DFT results

trigonal Sr6N3BrF2 (space group #164) by DFT-r2SCAN => electron effective mass mn* (density of states) 0.40 mₑ, effective density of states in the conduction band at room temperature 6.3e+18 cm^-3, energy of the next conduction band above the lowest one 0.40 eV, mh 10 mₑ, valence-band density-of-states effective mass 19 mₑ, effective density of states for holes at room temperature 2.1e+21 cm^-3
orthorhombic CaSn2O10P2 (space group #70) by DFT-r2SCAN => electron effective mass mn* (density of states) 0.45 mₑ, effective density of states in the conduction band at room temperature 7.5e+18 cm^-3, energy of the next conduction band above the lowest one 1.53 eV, mh 5.6 mₑ, valence-band density-of-states effective mass 7.6 mₑ, effective density of states for holes at room temperature 5.2e+20 cm^-3
orthorhombic Sr3As2O (space group #55) by r2SCAN+rVV10 => electron effective mass mn* (density of states) 2.2 mₑ, effective density of states in the conduction band at room temperature 8.3e+19 cm^-3, energy of the next conduction band above the lowest one 0.00 eV, mh 0.66 mₑ, valence-band density-of-states effective mass 0.91 mₑ, effective density of states for holes at room temperature 2.2e+19 cm^-3
rhombohedral SnAg2GeBr6 (space group #146) by r2SCAN+rVV10 => electron effective mass mn* (density of states) 3.6 mₑ, effective density of states in the conduction band at room temperature 1.7e+20 cm^-3, energy of the next conduction band above the lowest one 0.05 eV, mh 0.88 mₑ, valence-band density-of-states effective mass 0.88 mₑ, effective density of states for holes at room temperature 2.1e+19 cm^-3
rhombohedral UNa2KBr6 (space group #146) by r2SCAN+U => electron effective mass mn* (density of states) 12 mₑ, effective density of states in the conduction band at room temperature 9.9e+20 cm^-3, energy difference from the first conduction band to the next with the same spin 0.01 eV, energy of the opposite-spin conduction band minimum above the CBM 0.22 eV, valence-band density-of-states effective mass 33 mₑ, effective density of states for holes at room temperature 4.7e+21 cm^-3
orthorhombic AgLa2TlS4 (space group #63) by r2SCAN+rVV10 => electron effective mass mn* (density of states) 2.2 mₑ, effective density of states in the conduction band at room temperature 8.3e+19 cm^-3, energy of the next conduction band above the lowest one 0.00 eV, mh 0.83 mₑ, valence-band density-of-states effective mass 0.89 mₑ, effective density of states for holes at room temperature 2.1e+19 cm^-3
monoclinic IrMg2Li3O6 (space group #12) by DFT-r2SCAN => electron effective mass mn* (density of states) 6.3 mₑ, effective density of states in the conduction band at room temperature 4e+20 cm^-3, energy difference from the first conduction band to the next with the same spin 0.12 eV, mh 3.5 mₑ, valence-band density-of-states effective mass 11 mₑ, effective density of states for holes at room temperature 9.6e+20 cm^-3
monoclinic Ge2P2S6 (space group #14) by DFT-r2SCAN => electron effective mass mn* (density of states) 1.7 mₑ, effective density of states in the conduction band at room temperature 5.6e+19 cm^-3, energy of the next conduction band above the lowest one 0.19 eV, mh 1.5 mₑ, valence-band density-of-states effective mass 2.0 mₑ, effective density of states for holes at room temperature 7.3e+19 cm^-3
NaLuBeSe3 (space group Cmcm) by DFT-r2SCAN => electron effective mass mn* (density of states) 0.62 mₑ, effective density of states in the conduction band at room temperature 1.2e+19 cm^-3, energy of the next conduction band above the lowest one 0.37 eV, mh 0.64 mₑ, valence-band density-of-states effective mass 2.6 mₑ, effective density of states for holes at room temperature 1e+20 cm^-3
monoclinic C12H10O2S2 (space group #14) by r2SCAN+rVV10 => electron effective mass mn* (density of states) 2.8 mₑ, effective density of states in the conduction band at room temperature 1.2e+20 cm^-3, energy of the next conduction band above the lowest one 0.01 eV, mh 49 mₑ, valence-band density-of-states effective mass 24 mₑ, effective density of states for holes at room temperature 3e+21 cm^-3
Cs4CdBi2 (space group R-3m) by r2SCAN+rVV10 => electron effective mass mn* (density of states) 0.25 mₑ, effective density of states in the conduction band at room temperature 3.2e+18 cm^-3, energy of the next conduction band above the lowest one 1.11 eV, mh 1.6 mₑ, valence-band density-of-states effective mass 3.1 mₑ, effective density of states for holes at room temperature 1.3e+20 cm^-3
AgCuF3 (space group C2/m) by DFT-r2SCAN => electron effective mass mn* (density of states) 16 mₑ, effective density of states in the conduction band at room temperature 1.6e+21 cm^-3, energy difference from the first conduction band to the next with the same spin 0.00 eV, mh 3.5 mₑ, valence-band density-of-states effective mass 7.1 mₑ, effective density of states for holes at room temperature 4.7e+20 cm^-3
tetragonal Cu2NaAsSe4 (space group #121) by DFT-r2SCAN => electron effective mass mn* (density of states) 0.14 mₑ, effective density of states in the conduction band at room temperature 1.3e+18 cm^-3, energy of the next conduction band above the lowest one 1.72 eV, mh 0.77 mₑ, valence-band density-of-states effective mass 1.6 mₑ, effective density of states for holes at room temperature 4.9e+19 cm^-3
rhombohedral Ga4CdP4S (space group #160) by DFT-r2SCAN => electron effective mass mn* (density of states) 1.1 mₑ, effective density of states in the conduction band at room temperature 2.7e+19 cm^-3, energy of the next conduction band above the lowest one 0.04 eV, mh 0.59 mₑ, valence-band density-of-states effective mass 1.3 mₑ, effective density of states for holes at room temperature 3.6e+19 cm^-3
triclinic MnCd2KBr8 (space group #2) by r2SCAN+U+rVV10 => electron effective mass mn* (density of states) 4.2 mₑ, effective density of states in the conduction band at room temperature 2.1e+20 cm^-3, energy difference from the first conduction band to the next with the same spin 2.75 eV, energy of the opposite-spin conduction band minimum above the CBM 2.60 eV, mh 1.8 mₑ, valence-band density-of-states effective mass 2.4 mₑ
trigonal MoMgLiF6 (space group #163) by r2SCAN+U => electron effective mass mn* (density of states) 29 mₑ, effective density of states in the conduction band at room temperature 4e+21 cm^-3, energy difference from the first conduction band to the next with the same spin 0.00 eV, valence-band density-of-states effective mass 29 mₑ, effective density of states for holes at room temperature 3.9e+21 cm^-3, VB1–VB2 splitting in the spin channel of the VBM 0.00 eV